{"formula": "Ti₂Cd₂P₃Cl₃", "sg": "C2/m, No. 12", "xc": "r2SCAN+D3(BJ)", "theoretical minimum vertical band gap [eV]": 0.782}